Computed values

When the In2Rh2Ca (2 0 1) surface (P4/mbm, No. 127) (terminated by Rh over In) is calculated with r2SCAN meta-GGA, the surface energy is 1.0 J/m². We ran r2SCAN meta-GGA on the Sn2CuPr (0 1 0) surface (Cmcm, No. 63) (terminated by Sn over Pr) and found that its surface energy is 1.1 J/m². When the Bi3SbSe3 (0 0 1) surface (P21/m, No. 11) (terminated by SbSe over 2 Bi) is calculated with r2SCAN+rVV10, the surface energy is 0.4 J/m². We ran r2SCAN+rVV10 on the C7H8CuIN2O (0 0 1) surface (P-1, No. 2) (terminated by H over H (out of CH), a half-occupied layer of C, C (out of CH), 2 H, C and H) and found that its surface energy is 0.1 J/m². We ran r2SCAN meta-GGA on the (110) surface of fcc Ca (Fm-3m) (ending in Ca over Ca) and found that its surface energy is 0.6 J/m². We ran r2SCAN meta-GGA on the (100) surface of CsC2O2 (C2/m) (ending in Cs over 2 O) and found that its surface energy is 0.1 J/m². We ran r2SCAN+rVV10 on the CH3O3PSn (0 1 0) surface (P21/c, No. 14) (terminated by H over H and C) and found that its surface energy is 0.1 J/m². We ran r2SCAN meta-GGA on the BeHg3S4 (1 0 2) surface (I-42m, No. 121) (terminated by S over Hg3BeS2) and found that its surface energy is 0.3 J/m². When the NiF3 (0001) surface (R-3, No. 148) (terminated by a half-occupied layer of Ni over 3 F) is calculated with r2SCAN+U (remark: The electron affinity lies outside the usual range, so it may be wrong), the surface energy is 0.7 J/m². We ran r2SCAN meta-GGA on the Ta5As4 (1 1 0) surface (I4/m, No. 87) (terminated by TaAs over As) and found that its surface energy is 1.0 J/m². We ran r2SCAN meta-GGA on the Sc6O (0001) surface (P-31m, No. 162) (terminated by 3 Sc over O) and found that its surface energy is 1.4 J/m². When the NpH2 (1 1 0) surface (Fm-3m, No. 225) (terminated by NpH2 over NpH2) is calculated with r2SCAN meta-GGA, the surface energy is 1.0 J/m².